DFT results

[HSE] C (Fd-3m), Cr on C's site, charge 0, spin 1, about Td symmetry, nucleus: C with 4 C at 1.54 to 1.56 Å, 2.96 Å from the atom with the most spin, mean of 12 alike: isotropic ¹³C hyperfine coupling a = -0.83 MHz, axial ¹³C hyperfine coupling b (A∥ = a + 2b) = 0.81 MHz, net spin on the atom (in its Voronoi cell) = -0.001 electrons, net p spin on the atom (in its PAW sphere) = -0.002 electrons
[r2SCAN on HSE06 geometries] 4H-SiC (P63mc), vanadium at the Si position paired with a F interstitial, 4H polytype, charge -2, spin 1, on the hexagonal site of Si, about Cs symmetry, nucleus: C with 3 Si at 1.81 to 1.88 Å and 1 V at 2.08 Å, 2.08 Å from the atom with the most spin, mean of 3 alike (remark: in a test radical the isotropic part was over 25% off the all-electron value): isotropic ¹³C hyperfine coupling a = -10.6 MHz, axial ¹³C hyperfine coupling b (A∥ = a + 2b) = -0.24 MHz